DFT results

| Crystal | Space group | Case | Functional | Remark | Result |
|---|---|---|---|---|---|
| HfO2 in the polar orthorhombic Pca2_1 structure with Sc replacing 6.25% of the cations and O vacancies on 1.56% (compensating) and 3.12% (uncompensated) of the O sites | - | zero stress, single Hf30Sc2O61 SQS, homogeneous polarization switching via Pbcm, O ions crossing the cation planes | HSE06 on r²SCAN+rVV10 geometries | - | calculated band gap (at the transition state) 1.88 eV |
| hcp ruthenium | P63/mmc | Pt substitutional | RPBE | the same calculation in PBEsol missed its lab check | relaxation volume 1.7 Å³; slope of the formation energy with tensile biaxial strain in the (001) plane -37 meV/%; slope of the formation energy with tensile strain under uniaxial stress along [100] -14 meV/% |